Calculated properties

PBEsol gives ZnNi2Sc2 in Immm, No. 71 a density of states within about 0.2 eV of the Fermi energy of 0.638 states/eV per atom, a polycrystalline shear modulus in the Voigt-Reuss-Hill approximation of 45.36 GPa, an E_VRH of 120.6 GPa, a free-carrier plasma energy averaged over all directions of 4.140 eV, a mean ρ0 × λ over crystal directions of 12.33 10⁻¹⁶ Ω m² and a Poisson's ratio (Hill) of 0.329.
r2SCAN gives SrPtGa2Si in I4mm a density of states within about 0.2 eV of the Fermi energy of 0.382 states/eV per atom, a free-carrier plasma energy averaged over all directions of 5.451 eV, a Drude ħω_p (ab-plane component) of 5.505 eV, a Drude plasma frequency for light polarized along c of 5.340 eV, a mean ρ0 × λ over crystal directions of 13.00 10⁻¹⁶ Ω m² and an ab-plane ρ × λ of 12.38 10⁻¹⁶ Ω m².
HSE06 gives Cu3Ag in I4/mmm (on the lattice of Pd3Ag) a density of states within about 0.2 eV of the Fermi energy of 0.246 states/eV per atom and an average band velocity magnitude at EF of 13.66 10⁵ m/s.
WC predicts that AlAg2Y3 in P4/mmm, No. 123 has a density of states within about 0.2 eV of the Fermi energy of 0.622 states/eV per atom.